Ag2VNbO6 (No. 146)
functional: DFT (PBE)
remark: doubtful
electron effective mass: 1.75 m_e

ordered In0.5Al0.5N (No. 115)
functional: DFT (PBE)
density: 5.375 g/cm³
mean distance to the nearest neighbour: 1.991 Å
lattice constant a: 3.321 Å
lattice constant c: 4.755 Å
shortest distance from In to another atom: 2.163 Å

Fe2CoAu (No. 123), -1.5% biaxial strain in the (110) plane
functional: SevenNet-l3i5 (machine-learned potential)
remark: doubtful: it relaxed to a cell whose proportions differ from the given one's by over 8%
energy relative to the unstrained cell: 5.041 meV/atom
mean in-plane stress, positive in tension: -4.016 GPa

FeCoPtNi (No. 47), at 3 GPa
functional: DFT (PBE)
density of states within about 0.2 eV of the Fermi level: 0.669 states/eV per atom
spin polarisation near the Fermi level: -51.21 %
largest spin moment on one atom: 2.872 μB

antifluorite dipotassium sulfide
functional: DFT (PBE)
lowest optical phonon at the zone centre (negative if imaginary): 123.5 cm⁻¹
mean electronic relative permittivity: 3.099

ordered Na0.5Li0.5FeAs (No. 99)
functional: MACE-MPA-0 (machine-learned potential)
bulk modulus: 68 GPa

Cu5Ni (No. 187)
functional: MACE-MPA-0 (machine-learned potential)
formation energy: 0.0 eV/atom

fcc Fe (Fm-3m)
functional: DFT (PBE)
remark: not the ground state
mean Fermi velocity: 3.673 10⁵ m/s
spin polarisation near the Fermi level: 16.06 %
largest spin moment on one atom: 1.072 μB
shear modulus (Hill average): 141.4 GPa
Young's modulus (Hill average): 347.0 GPa
elastic constant C11: 338.3 GPa
lab value: ordered moment 0.7 μB (fcc, for Fe, metastable fcc phase), Young's modulus 120 GPa (austenite (fcc), 1185 K, dynamic technique), C11 154 GPa (fcc, 1428 K); Fe (α, bcc, Im-3m): shear modulus 84 GPa